First-principles data

With r²SCAN, we obtain for Ta2MoAl8Ni (P3m1, trigonal) a formation energy of -0.30 eV per atom.
Calculations on HfTi3C2N2 (R3m, rhombohedral) with r²SCAN+SOC (remark: doubtful: it includes the strain energy of another functional's geometry) yield a formation energy of -1.49 eV per atom.
With r²SCAN, we obtain for Pt2AuAg3 (P-3m1, trigonal) a formation energy of -0.07 eV per atom.
Calculations on CrRu5Si4 (P4/mmm, tetragonal) with HSE (remark: not the ground state; doubtful: it includes the strain energy of another functional's geometry) yield a formation energy of -0.68 eV per atom.
With GAM, we obtain for W4SnS10 (Cm) (remark: doubtful: it includes the strain energy of another functional's geometry) a formation energy of -0.19 eV per atom.
With PET-OMAD-S (machine-learned potential), we obtain for Sc12Ir2TeSe3 (P-6, hexagonal) a formation energy of -0.96 eV per atom.
Calculations on Na3Li2RuO4 (C2, monoclinic) with SCAN+rVV10 (remark: doubtful: it includes the strain energy of another functional's geometry) yield a formation energy of -1.60 eV per atom.
Calculations on Zn4Ga6Al5In (C2/m) with r²SCAN yield a formation energy of 0.12 eV per atom.